Calculated properties

r²SCAN with HSE06's shift run on non-crystalline Ge0.12As0.17Sb0.27Se0.44 (remark: a learned potential made the glass; this method failed a lab check: Tauc gap, between like materials) finished: computed Tauc-plot optical bandgap = 1.03 eV
r²SCAN with HSE06's shift run on 76Al2O3–16Lu2O3–8Y2O3 glass (mol%) (remark: a learned potential made the glass) finished: computed Tauc-plot optical bandgap = 5.74 eV, RI at 633 nm = 1.743
r²SCAN with HSE06's shift run on non-crystalline Zr0.58La0.42O1.79 (remark: a learned potential made the glass) finished: computed Tauc-plot optical bandgap = 5.19 eV, RI at 633 nm = 2.120
r²SCAN with HSE06's shift run on non-crystalline Ti0.75Te0.25O2 (remark: a learned potential made the glass) finished: computed Tauc-plot optical bandgap = 3.79 eV, RI at 633 nm = 2.326
r²SCAN with HSE06's shift run on non-crystalline Ti0.57La0.23Nb0.11Al0.09O1.895 (remark: a learned potential made the glass) finished: computed Tauc-plot optical bandgap = 4.26 eV, RI at 633 nm = 2.202
r²SCAN with HSE06's shift run on non-crystalline B0.49Al0.26Si0.25O1.625 (remark: a learned potential made the glass) finished: computed Tauc-plot optical bandgap = 7.19 eV, RI at 633 nm = 1.513
r²SCAN with HSE06's shift run on non-crystalline Ti0.51La0.27Nb0.22O1.975 (remark: a learned potential made the glass) finished: computed Tauc-plot optical bandgap = 4.29 eV, RI at 633 nm = 2.230
r²SCAN with HSE06's shift run on amorphous Zr64Y20Hf16 oxynitride with 50% N (remark: a learned potential made the glass) finished: computed Tauc-plot optical bandgap = 3.10 eV, RI at 633 nm = 2.527
r²SCAN with HSE06's shift run on non-crystalline Hf0.74Ge0.26O2 (remark: a learned potential made the glass) finished: computed Tauc-plot optical bandgap = 5.26 eV, RI at 633 nm = 2.022
r²SCAN with HSE06's shift run on amorphous Sn69In19W12 oxide (remark: a learned potential made the glass) finished: computed Tauc-plot optical bandgap = 2.90 eV, RI at 633 nm = 2.071
r²SCAN with HSE06's shift run on amorphous Al37Hf36Si27 oxynitride with 30% N (remark: a learned potential made the glass) finished: computed Tauc-plot optical bandgap = 4.28 eV, RI at 633 nm = 1.974
r²SCAN with HSE06's shift run on non-crystalline Zr0.4Y0.25Sr0.23Hf0.12O1.645 (remark: a learned potential made the glass) finished: computed Tauc-plot optical bandgap = 5.26 eV, RI at 633 nm = 2.021
r²SCAN with HSE06's shift run on non-crystalline Ge0.23Sb0.22Se0.29S0.26 (remark: a learned potential made the glass; this method failed a lab check: Tauc gap, between like materials) finished: computed Tauc-plot optical bandgap = 1.28 eV
r²SCAN with HSE06's shift run on non-crystalline Ge0.05Sb0.42Te0.53 (remark: a learned potential made the glass; this method failed a lab check: Tauc gap, between like materials) finished: computed Tauc-plot optical bandgap = 0.619 eV
r²SCAN with HSE06's shift run on non-crystalline Ge0.13Sb0.09Te0.71Se0.07 (remark: a learned potential made the glass; this method failed a lab check: Tauc gap, between like materials) finished: computed Tauc-plot optical bandgap = 0.666 eV
r²SCAN with HSE06's shift run on non-crystalline In0.4Ga0.23W0.19Zn0.18O1.695 (remark: a learned potential made the glass) finished: computed Tauc-plot optical bandgap = 3.43 eV, RI at 633 nm = 2.037